{"formula": "Na3BaGe3", "sg": "P63/m, hexagonal", "xc": "DFT-r2SCAN", "net magnetization [μ_B/atom]": 0.00}